We ran DFT-r2SCAN on H trapped at a vacancy of Co in CoSi [P213] (H next to 2 Co and 1 Si) and found that its shortest H-Co distance is 1.60 Å, its shortest H-Si distance is 2.08 Å and its distance of H from the nearest ideal Co site (a vacated one) is 1.38 Å.